DFT results

Task: estimate the r2SCAN+U result for GaZrMoO₆ [P4₂nm, tetragonal].
Answer: upper limit of the phonon spectrum 818 cm^-1, mean vibrational frequency 370 cm^-1, Debye temperature ΘD based on the mean phonon frequency ⟨ω⟩ 709 K, maximum phonon gap 40 cm^-1, zero-point energy 68.7 meV atom⁻¹ and specific isochoric heat capacity cv at T = 298 K 0.481 J/g·K

Task: estimate the r2SCAN meta-GGA result for DyCuS₂ [Pnma, orthorhombic].
Answer: upper limit of the phonon spectrum 369 cm^-1, highest zone-center longitudinal optical phonon frequency 369 cm^-1, mean vibrational frequency 175 cm^-1, Debye temperature ΘD based on the mean phonon frequency ⟨ω⟩ 336 K, maximum phonon gap 43 cm^-1 and zero-point energy 32.6 meV atom⁻¹